We ran r²SCAN on AlGaSb2 in P3m1 (3 + 3 superlattice) and found that its calculated density is 4.845 g/cm^3, its mean NN distance is 2.661 Å, its lattice parameter a is 4.354 Å, its unit cell dimension c is 21.30 Å, its average distance from Ga to its 4 nearest neighbors is 2.661 Å and its average distance from Al to its 4 nearest neighbors is 2.670 Å. When Cr2ZnB in #194 is calculated with GGA-PBEsol, the K0 is 172 GPa. We ran GGA-PBEsol on BaSr2As2 in P-3m1 and found that its formation energy is -1.11 eV atom⁻¹. We ran GGA-PBEsol on CaRu3B2 in #191 (fixed CaCo3B2 cell) and found that its ρ0 × λ (∥ c) is 4.085 10⁻¹⁶ Ω m². We ran LDA on Cu3PS4 in Pmn21 (-1.5% biaxial strain in the (010) plane, other dimensions held) and found that its E_strain is 5.790 meV per atom and its average in-plane normal stress (+ tensile, − compressive) is -3.898 GPa. When Au2Ag2Al in #139 is calculated with r2SCAN+SOC, the formation energy is -0.20 eV atom⁻¹. When CoInSi in #11 is calculated with GGA-PBEsol (remark: without LO-TO splitting), the highest optical phonon frequency at Γ is 408 cm⁻¹. When Cs2Rb2BeAsP in #160 (ε_biax = +0.75% in the (0001) plane) is calculated with mTASK, the calculated band gap is 3.80 eV. We ran GGA-PBEsol on Al5P2As2Sb in #160 (P = 3 GPa) and found that its volume is 22.1 Å³/atom. When BaMn2P2 in P-3m1 is calculated with GGA-PBEsol, the formation energy is -0.62 eV atom⁻¹. When MgLaAgP2 in #156 is calculated with PET-OMAD-S (machine-learned potential), the formation energy is -0.92 eV atom⁻¹. We ran GGA-PBEsol on GaAl2PAs2 in #156 and found that its CBM effective mass is 0.33 m0. When Au8Mn3Cu in #12 is calculated with PBEsol+DMFT, the largest lasting magnetic moment of any d shell in the paramagnetic regime is 3.911 Bohr magnetons and the maximum short-time (τ = 0) d-shell moment is 3.994 Bohr magnetons. When Ta2VMoGa2 in #115 (fixed Hf2VMoGa2 cell) is calculated with GGA-PBEsol (remark: without LO-TO splitting), the highest optical phonon frequency at Γ is 269 cm⁻¹. We ran HSE on HP3-silicon(IV) sulfide and found that its calculated band gap is 4.20 eV. When HgSn in #221 is calculated with PBEsol+SOC, the electronic density of states near the Fermi level (within about 0.2 eV) is 0.466 states/eV per atom and the average Fermi velocity is 11.97 10⁵ m/s.